[DFT-LDA] Ca2PdIn (P4/mmm), (110) surface, 7.4 Å film: N(E) within ~0.2 eV of E_F = 0.781 states/eV per atom
[r2SCAN meta-GGA] UIrSn (P-62m): N(E) within ~0.2 eV of E_F = 0.833 states/eV per atom, spin polarization near the Fermi level = 78.18 %, largest on-site spin moment = 2.152 μ_B
[HSE06 hybrid DFT] Y2Ni2Se (R-3m): N(E) within ~0.2 eV of E_F = 0.330 states/eV per atom, spin polarization near the Fermi level = 6.39 %, largest on-site spin moment = 0.505 μ_B
[rev-vdW-DF2] InNbZr2, (110)-oriented film, ca. 12 Å thick: N(E) within ~0.2 eV of E_F = 1.128 states/eV per atom
[r2SCAN meta-GGA] Sn4S5 (I4/m), (001) surface, 11.1 Å film: N(E) within ~0.2 eV of E_F = 0.443 states/eV per atom
[MS1] Al4MoTi, (001)-oriented film, thickness ≈ 12 Å, indexed as {001} in the underlying tetragonal cell, Cu substituted for the outermost Ti: N(E) within ~0.2 eV of E_F = 0.741 states/eV per atom
[GGA-PBEsol] Ag2RhMg3, (101)-oriented film, thickness: approx. 9 Å, indexing: ordered cell, substitution: Cd for outermost Ag (remark: doubtful): N(E) within ~0.2 eV of E_F = 0.429 states/eV per atom
[HSE12] tetragonal Ru3TaGe2 (P4/mmm, tetragonal), (110) facet, 8.5-Å-thick slab: N(E) within ~0.2 eV of E_F = 0.270 states/eV per atom